r²SCAN gives Sb-121 Moessbauer spectrometry of CuSbO3F (P-1) an isomer shift against InSb (Sb) of 7.22 mm/s, a quadrupole coupling (Sb) of 8.28 mm/s, a field gradient Vzz (Sb) of -18.9 ×10²¹ V/m² and a field gradient's asymmetry (Sb) of 0.25. r2SCAN+rVV10 gives Sb-121 Moessbauer spectrometry of C21H30AgF6Sb (R3) an isomer shift against InSb (Sb) of 9.93 mm/s, a quadrupole coupling (Sb) of 0.12 mm/s, a field gradient Vzz (Sb) of -0.27 ×10²¹ V/m² and a field gradient's asymmetry (Sb) of 0.00. r2SCAN+rVV10 predicts that Sb-121 Moessbauer spectrometry of Rb2LiAlSb2 (Ibam) has an isomer shift against InSb (Sb) of 1.08 mm/s, a quadrupole coupling (Sb) of 6.11 mm/s, a field gradient Vzz (Sb) of -13.9 ×10²¹ V/m² and a field gradient's asymmetry (Sb) of 0.10. r2SCAN+rVV10 gives Sb-121 Moessbauer spectrometry of KMgSbTe3 (P21/m) an isomer shift against InSb (Sb) of -6.74 mm/s, a quadrupole coupling (Sb) of 3.44 mm/s, a field gradient Vzz (Sb) of -7.85 ×10²¹ V/m² and a field gradient's asymmetry (Sb) of 0.03. r2SCAN+rVV10 gives Sb-121 Moessbauer spectrometry of Sr2Pd3Sb2 (P21/c) an isomer shift against InSb (Sb) of 1.42 mm/s, a quadrupole coupling (Sb) of -10.34 mm/s, a field gradient Vzz (Sb) of 23.6 ×10²¹ V/m² and a field gradient's asymmetry (Sb) of 0.30. r²SCAN gives Sb-121 Moessbauer spectrometry of Ba5Ge2Sb (I4/mcm) an isomer shift against InSb (Sb) of 1.17 mm/s, a quadrupole coupling (Sb) of -2.94 mm/s, a field gradient Vzz (Sb) of 6.71 ×10²¹ V/m² and a field gradient's asymmetry (Sb) of 0.00. r²SCAN predicts that Sb-121 Moessbauer spectrometry of MgTiPd2Sb2 (I-42d) has an isomer shift against InSb (Sb) of 1.92 mm/s, a quadrupole coupling (Sb) of 1.70 mm/s, a field gradient Vzz (Sb) of -3.88 ×10²¹ V/m² and a field gradient's asymmetry (Sb) of 0.57. r²SCAN predicts that Sb-121 Moessbauer spectrometry of Ru2SbAs3 (Pm) has an isomer shift against InSb (Sb) of -0.01 mm/s, a quadrupole coupling (Sb) of 12.07 mm/s, a field gradient Vzz (Sb) of -27.5 ×10²¹ V/m² and a field gradient's asymmetry (Sb) of 0.76.